Calculated properties

Ru solute at the Σ5(210)[001] STGB in fcc Cu, one solute atom per 0.86 nm² by r2SCAN (remark: this method missed its lab check) => segregation energy from a substitutional site in bulk Cu (negative if bound) (most stable site) -0.08 eV